Computed values

Within DFT (r2SCAN), ZrZn<sub>2</sub>Si (P4/mmm) is found to have a mean Bader basin volume (Zr) of 14.1 Å³, a mean Bader basin volume (Zn) of 14.8 Å³ and a mean Bader basin volume (Si) of 19.3 Å³.
SrZnSi (P-6m2) was studied in DFT (r2SCAN), where its mean Bader basin volume (Sr) equals 20.1 Å³, its mean Bader basin volume (Zn) equals 21.8 Å³ and its mean Bader basin volume (Si) equals 29.9 Å³.
Zr<sub>3</sub>Al<sub>5</sub> (I4/mmm) was studied in DFT (r2SCAN), where its mean Bader basin volume (Zr) equals 17.1 Å³ and its mean Bader basin volume (Al) equals 18.9 Å³.
Within r2SCAN+rVV10, C<sub>16</sub>H<sub>14</sub>N<sub>2</sub>S<sub>3</sub> (P-1) is found to have a mean Bader basin volume (C) of 10.4 Å³, a mean Bader basin volume (H) of 6.2 Å³, a mean Bader basin volume (N) of 16.0 Å³ and a mean Bader basin volume (S) of 26.1 Å³.
Within DFT (r2SCAN), ZrNi<sub>2</sub>Al<sub>5</sub> (I4/mmm) is found to have a mean Bader basin volume (Zr) of 16.4 Å³, a mean Bader basin volume (Ni) of 20.2 Å³ and a mean Bader basin volume (Al) of 11.8 Å³.
Within r2SCAN+rVV10, Na3GeTe3 (P21/c) is found to have a mean Bader basin volume (Na) of 10.9 Å³, a mean Bader basin volume (Ge) of 19.7 Å³ and a mean Bader basin volume (Te) of 55.1 Å³.
Within r2SCAN+U, Sr4AmTi5O15 (C2/m) is found to have a mean Bader basin volume (Sr) of 15.6 Å³, a mean Bader basin volume (Am) of 18.2 Å³, a mean Bader basin volume (Ti) of 6.6 Å³ and a mean Bader basin volume (O) of 12.4 Å³.
Y<sub>2</sub>Au<sub>3</sub>Si (Fmmm) was studied in DFT (r2SCAN), where its mean Bader basin volume (Y) equals 15.1 Å³, its mean Bader basin volume (Au) equals 25.8 Å³ and its mean Bader basin volume (Si) equals 18.7 Å³.
K<sub>3</sub>YV<sub>2</sub>O<sub>8</sub> (P-3m1) was studied in DFT (r2SCAN), where its mean Bader basin volume (K) equals 19.6 Å³, its mean Bader basin volume (Y) equals 12.3 Å³, its mean Bader basin volume (V) equals 7.5 Å³ and its mean Bader basin volume (O) equals 17.8 Å³.
Within DFT (r2SCAN), UPdCu<sub>4</sub> (F-43m) is found to have a mean Bader basin volume (U) of 19.0 Å³, a mean Bader basin volume (Pd) of 18.4 Å³ and a mean Bader basin volume (Cu) of 12.6 Å³.
Within DFT (r2SCAN), Li<sub>3</sub>PrP<sub>2</sub> (P-3m1) is found to have a mean Bader basin volume (Li) of 3.5 Å³, a mean Bader basin volume (Pr) of 20.9 Å³ and a mean Bader basin volume (P) of 36.5 Å³.
Sc<sub>6</sub>Sn<sub>2</sub>O (Fm-3m) was studied in DFT (r2SCAN), where its mean Bader basin volume (Sc) equals 14.4 Å³, its mean Bader basin volume (Sn) equals 39.5 Å³ and its mean Bader basin volume (O) equals 12.7 Å³.
Within DFT (r2SCAN), CsYSiO4 (P21/m) is found to have a mean Bader basin volume (Cs) of 35.7 Å³, a mean Bader basin volume (Y) of 12.9 Å³, a mean Bader basin volume (Si) of 2.8 Å³ and a mean Bader basin volume (O) of 17.0 Å³.
Within DFT (r2SCAN), ordered ScGa<sub>0.75</sub>Al<sub>0.25</sub> (Pmm2) is found to have a mean Bader basin volume (Sc) of 12.9 Å³, a mean Bader basin volume (Ga) of 28.5 Å³ and a mean Bader basin volume (Al) of 24.6 Å³.
Within DFT (r2SCAN), NiRh<sub>4</sub>Zn<sub>2</sub>Ge (P4/mmm) is found to have a mean Bader basin volume (Ni) of 10.6 Å³, a mean Bader basin volume (Rh) of 15.6 Å³, a mean Bader basin volume (Zn) of 10.1 Å³ and a mean Bader basin volume (Ge) of 11.9 Å³.
Within DFT (r2SCAN), Sc<sub>3</sub>Pt<sub>4</sub>In (Pmma) is found to have a mean Bader basin volume (Sc) of 9.9 Å³, a mean Bader basin volume (Pt) of 23.9 Å³ and a mean Bader basin volume (In) of 16.1 Å³.
ZrAuZn (P6<sub>3</sub>/mmc) was studied in DFT (r2SCAN), where its mean Bader basin volume (Zr) equals 14.7 Å³, its mean Bader basin volume (Au) equals 23.8 Å³ and its mean Bader basin volume (Zn) equals 14.1 Å³.
BaSc<sub>2</sub>S<sub>4</sub> (Cmcm) was studied in DFT (r2SCAN), where its mean Bader basin volume (Ba) equals 24.7 Å³, its mean Bader basin volume (Sc) equals 10.4 Å³ and its mean Bader basin volume (S) equals 28.6 Å³.
orthorhombic RbK2AgBr4 (Cmcm, #63) was studied in r2SCAN+rVV10, where its mean Bader basin volume (Rb) equals 30.4 Å³, its mean Bader basin volume (K) equals 21.1 Å³, its mean Bader basin volume (Ag) equals 24.3 Å³ and its mean Bader basin volume (Br) equals 44.3 Å³.
ordered Sr<sub>2.5</sub>Ca<sub>2.5</sub>Sb<sub>3</sub> (Amm2) was studied in r2SCAN+rVV10, where its mean Bader basin volume (Sr) equals 23.2 Å³, its mean Bader basin volume (Ca) equals 16.2 Å³ and its mean Bader basin volume (Sb) equals 52.8 Å³.
Within DFT (r2SCAN), Ca<sub>4</sub>Ni<sub>3</sub>Ga (Pmm2) is found to have a mean Bader basin volume (Ca) of 16.1 Å³, a mean Bader basin volume (Ni) of 29.3 Å³ and a mean Bader basin volume (Ga) of 32.1 Å³.
Within DFT (r2SCAN), Ni12SiAs3 (P4/mmm) is found to have a mean Bader basin volume (Ni) of 10.3 Å³, a mean Bader basin volume (Si) of 10.9 Å³ and a mean Bader basin volume (As) of 13.9 Å³.
Ba<sub>5</sub>MgAg<sub>4</sub> (P4/mmm) was studied in DFT (r2SCAN), where its mean Bader basin volume (Ba) equals 31.4 Å³, its mean Bader basin volume (Mg) equals 43.9 Å³ and its mean Bader basin volume (Ag) equals 38.4 Å³.
SrP2O6 (P21/c) was studied in DFT (r2SCAN), where its mean Bader basin volume (Sr) equals 17.2 Å³, its mean Bader basin volume (P) equals 2.9 Å³ and its mean Bader basin volume (O) equals 16.6 Å³.